Computed values

formula & case & method & remark & ΔE_rxn per atom removed (overall reaction) [eV] \\
\hline
α-AlF3(01-12) at its sixfold site & reaction Al* + 3 F* + N2H4(g) → Al vacancy + AlF3(N2H4)(g) at a top Al atom (originally bonded to 6 F), 1.92 nm² cell & RPBE//r²SCAN+rVV10 & not checked against measurements & 1.86 \\
β-ZrF4(100) with one added ZrF4 unit & reaction Zr* + 4 F* + 3 Hacnac(g) → ZrF(acnac)3(g) + 3 HF(g) (acnac = 4-iminopent-2-en-2-olate) at the added Zr atom (originally bonded to 6 F), 1.54 nm² supercell & RPBE//r²SCAN+rVV10 & r2SCAN+rVV10 missed its lab check on which materials etch & 1.46 \\